{"compound": "cubic indium phosphide", "space_group": "F-43m, No. 216", "system": "Ru(In) defect, total spin moment of 1 μB in the 0 charge state and 2 μB in the -1 charge state", "method": "DD-r²SCAN + one-dimensional multiphonon theory with HSE06 coupling", "remark": "other routes probably dominate; such values missed their lab check badly, and real capture can be far faster", "electron-capture cross section of the 0 charge state at 300 K, direct multiphonon process [cm²]": 1.3e-19}
{"compound": "reaction AlH3(N(CH3)3)* → AlH2(N(CH3)3)* + H* on Al/Sc-terminated Al3Sc(111) precovered with 2.5 Me-amd per nm²", "system": "2.03 nm² cell, Me-amd: N,N'-dimethylacetamidinate", "method": "RPBE//rev-vdW-DF2", "remark": "the layer rearranges into a higher form than its reference, and a lower one may exist; it may split as it lands; the reactant is unbound in this method, so this means little", "forward barrier Ea,fwd, referenced to the adsorbed reactant [eV]": 0.18}